Computed values

Calculations on KCa2BiCl8 in P2/m, #10 with r2SCAN+rVV10 yield a chlorine 3p band centre (filled states only, valence band top at zero) of -1.32 eV.
Calculations on HgSnI2 in R3m with r2SCAN+rVV10 yield an iodine 5p band centre (filled states only, valence band top at zero) of -2.74 eV.
Calculations on K3AlSb2 in Ibam, #72 with r2SCAN+rVV10 yield an antimony 5p band centre (filled states only, valence band top at zero) of -1.26 eV.
Calculations on Y2ScIn3Se6 in C2/m, #12 with r2SCAN+rVV10 yield a selenium 4p band centre (filled states only, valence band top at zero) of -3.49 eV.
Calculations on Sb8Se9S3 in P-1, #2 with r2SCAN+rVV10 yield a sulfur 3p band centre (filled states only, valence band top at zero) of -2.70 eV.
Calculations on Sb4Te3Se3 in Cm, #8 with r2SCAN+rVV10 yield a tellurium 5p band centre (filled states only, valence band top at zero) of -2.89 eV, a Se 4p PDOS per atom integrated over occupied states of 4.5 and a selenium 4p band centre (filled states only, valence band top at zero) of -3.21 eV.
Calculations on Rb3NaCe3S8 in R-3m, #166 with r2SCAN+rVV10 yield a sulfur 3p band centre (filled states only, valence band top at zero) of -1.34 eV.
Calculations on NaSr2AcTe4 in P2/m with r2SCAN+rVV10 yield a tellurium 5p band centre (filled states only, valence band top at zero) of -1.37 eV.